DFT results

compound  symmetry  system  method  remark  result
barium iron lead oxide (Ba4Fe3PbO12)  Im-3m  -  HSE06  -  highest spin moment of any atom 3.688 Bohr magnetons
Mg5Sc4 intermetallic  I4/mmm  (100)-oriented surface, 9.4 Å film  r2SCAN  -  WF 3.51 eV
GaAl3As4  R3m  neutral As vacancy (site 8 of 8), 48-atom cell, from the pure elements  r2SCAN  -  formation energy E_f 4.41 eV
strontium calcium tin telluride (Sr2CaSnTe4)  P2/m  lead on the tin site (Pb_Sn), 1 in 4  r2SCAN  -  substitution energy E_sub -0.62 eV
Hf4AuGeN2  P-6m2  neutral gold-site vacancy (V_Au), 32-atom cell  HSE12  -  mean density of states in a window of roughly ±0.4 eV centred on EF 0.312 states/eV per atom
Co7Si  Fm-3m  -  r2SCAN  -  mean density of states in a window of roughly ±0.4 eV centred on EF 0.739 states/eV per atom; electron spin polarization in an energy window around EF -49.59 %; highest spin moment of any atom 1.866 Bohr magnetons
manganese aluminum telluride (MnAlTe4)  P2/m  -  rev-vdW-DF2  -  heat of formation -0.24 eV/atom
ZnIn2S4  P63mc  sheet, 2 layers  HSE06  doubtful: the k-points may have missed a band edge, or a crossing of bands  ionization potential 7.26 eV